Simulation summary

| Formula | System | Theory | Remark | Result |
|---|---|---|---|---|
| NH2/NH-terminated amorphous Si3N4 (4.3 NH2/nm², 4.3 NH/nm²) | reaction N-H* + Mo(MeCp)(CO)2(NO) → N-Mo(CO)2(NO)* + MeCpH (Mo(MeCp)(CO)2(NO) = dicarbonyl(methylcyclopentadienyl)(nitrosyl)molybdenum) at a full inhibitor layer of acetylacetone (enol) (bound by Hacac + NH2* → C5H7O2* + NH3; 3.4 per nm²), less one molecule per cell,, 1.16 nm² surface unit cell | ωB97M-V//r2SCAN+rVV10 | not checked against measurements; an unconfirmed saddle; its edge-sharing tetrahedra may be unusually reactive; one patch of a glass that a learned potential made; the slab has a lower form | TS energy relative to separated reactants 1.93 eV; barrier height measured from the adsorbed state 2.87 eV; change in transition-state energy on inhibition, inhibited minus uninhibited, most favourable site on each surface 1.07 eV |
| clean (110) facet of Mo | reaction Mo(NMe2)4 → C8H23MoN4* + H* (by C-H scission; Mo(NMe2)4 = tetrakis(dimethylamido)molybdenum) at a full inhibitor layer of butanethiol (bound by BuSH → C4H9S* + ½ H2; 5.9 per nm²), less one molecule per cell,, 1.54 nm² surface unit cell | r2SCAN+rVV10 | not checked against measurements; a higher saddle may lie on the way; an unconfirmed saddle | TS energy relative to separated reactants 2.74 eV; change in transition-state energy on inhibition, inhibited minus uninhibited, most favourable site on each surface 6.68 eV |
| a-TiO2 with a surface OH coverage of 4.1 per nm² | reaction Ru(tmm)(CO)3 → Ru(tmm)(CO)2* + CO (Ru(tmm)(CO)3 = tricarbonyl(trimethylenemethane)ruthenium) at a full inhibitor layer of ethanol (bound by EtOH + OH* → C2H5O* + H2O; 4.1 per nm²), 1.46 nm² surface unit cell | rev-vdW-DF2//r2SCAN+rVV10 | not checked against measurements; one patch of a glass that a learned potential made | TS energy relative to separated reactants 1.52 eV; barrier height measured from the adsorbed state 2.12 eV; change in transition-state energy on inhibition, inhibited minus uninhibited, most favourable site on each surface 0.46 eV; ΔE_rxn (separated reactants → adsorbed products) 0.84 eV; ΔE_r for non-interacting reactants going to non-interacting products 1.00 eV |
| amorphous SiO2 with 4.1 OH per nm² | reaction O-[C3H9Si]* + Ru(EtCp)(dmpd) → O-Ru(EtCp)* + [C3H9Si]dmpd (Ru(EtCp)(dmpd) = (2,4-dimethylpentadienyl)(ethylcyclopentadienyl)ruthenium) at a full inhibitor layer of (dimethylamino)trimethylsilane (bound by SiMe3(NMe2) + H* → SiC3H9* + C2H7N; 2.8 per nm²), 1.45 nm² cell | ωB97M-V//r2SCAN+rVV10 | not checked against measurements; from a constrained structure, not a true saddle; one patch of a glass that a learned potential made; the slab has a lower form | TS energy relative to separated reactants 3.34 eV; barrier height measured from the adsorbed state 4.08 eV |